Simulation summary

Calculations on SrCaLaTaO6 (space group Cm) with SevenNet-0 (machine-learned potential) yield a compression modulus of 121 GPa.
Calculations on LiScTe2 (space group P-3m1) with MACE-MPA-0 (machine-learned potential) yield a compression modulus of 37 GPa.
With GGA-PBEsol, we obtain for MgCd2ZnS3O (space group Pm) a compression modulus of 71 GPa.
Calculations on Ba1 In3 La1 Zn1 (space group No. 156) with HSE12 yield a compression modulus of 38 GPa.
With PET-OMAD-S+D3(BJ) (machine-learned potential), we obtain for Al1 Ga1 Mg1 Se3 Te1 (space group No. 1) a compression modulus of 38 GPa.
With MACE-MPA-0 (machine-learned potential), we obtain for Co1 Ga2 (space group No. 123) a compression modulus of 125 GPa.
Calculations on Ag2 S2 Si1 Te2 Zn1 (space group No. 42) with PET-OMAD-S (machine-learned potential) yield a compression modulus of 56 GPa.
Calculations on Ir1 Ru1 W2 (space group No. 139) with GGA-PBEsol yield a compression modulus of 347 GPa.
Calculations on Cd2 Na2 S1 Se2 (space group No. 12) with PET-OMAD-S (machine-learned potential) yield a compression modulus of 24 GPa.
Calculations on SrCuRuGe2 (space group I-4m2) with GGA-PBEsol yield a compression modulus of 83 GPa.
Calculations on In2Al2PSb3 (space group R3m) with MACE-MPA-0 (machine-learned potential) yield a compression modulus of 49 GPa.
With Stillinger-Weber (force field), we obtain for Cd3 Se2 Te2 Zn1 (space group No. 38) a compression modulus of 52 GPa.
Calculations on Au1 Ca2 Zn3 (space group No. 8) with PET-OMat-S (machine-learned potential) yield a compression modulus of 46 GPa.
Calculations on HfZrB4 (space group Pmmm) with PET-OMAD-S (machine-learned potential) yield a compression modulus of 229 GPa.
Calculations on As1 Nb1 P2 Ta2 (space group No. 9) with GGA-PBEsol yield a compression modulus of 204 GPa.
Calculations on Cd1 Ga1 In1 Te4 (space group No. 82) with r²SCAN yield a compression modulus of 28 GPa.
With PET-OMat-S (machine-learned potential), we obtain for Au2 La1 Mg1 Zn2 (space group No. 164) a compression modulus of 73 GPa.
With PET-MAD-S 1.6 (machine-learned potential), we obtain for As1 P1 S4 Sc6 (space group No. 12) a compression modulus of 91 GPa.
Calculations on Hf1 Pt2 S6 (space group No. 148) with rev-vdW-DF2 yield a compression modulus of 40 GPa.
With GGA-PBEsol, we obtain for VNi2 (space group Cmcm) a compression modulus of 232 GPa.
Calculations on Cd2 S4 Sn1 (space group No. 121) with PET-OMat-S (machine-learned potential) yield a compression modulus of 25 GPa.
With EAM (force field), we obtain for Ag2 Al1 Co3 (space group No. 12) a compression modulus of 141 GPa.
Calculations on LaPd2Pt2Ag (space group Imm2) with GGA-PBEsol yield a compression modulus of 159 GPa.
With HSE06+D3(BJ), we obtain for S1 Sb1 Y1 Zn1 (space group No. 166) a compression modulus of 70 GPa.
Calculations on Cu2 La1 Pt3 (space group No. 191) with MACE-MPA-0 (machine-learned potential) yield a compression modulus of 149 GPa.
With GGA-PBEsol, we obtain for In1 Li1 Mo1 Os1 (space group No. 216) a compression modulus of 187 GPa.
Calculations on Cd1 Na1 Sb1 (space group No. 129) with PET-OMat-S (machine-learned potential) yield a compression modulus of 25 GPa.
With PET-OMat-S (machine-learned potential), we obtain for Ni6 Rh3 Sc2 Y1 (space group No. 12) a compression modulus of 142 GPa.
With GGA-PBEsol, we obtain for Au1 Na1 Pb1 Te2 (space group No. 13) a compression modulus of 27 GPa.
With PBEsol+U, we obtain for Ba1 Ca1 O1 S1 (space group No. 186) a compression modulus of 53 GPa.
With GGA-PBEsol, we obtain for Ca1 Sr2 Te3 (space group No. 164) a compression modulus of 37 GPa.
With PET-OMat-S (machine-learned potential), we obtain for C1 N4 Ti2 W3 (space group No. 156) a compression modulus of 317 GPa.